First-principles data

crystal  space group  functional  calculated band gap with spin-orbit coupling [eV]
La6Bi2Te3S  C2/m  hybrid DFT (HSE06)  0.00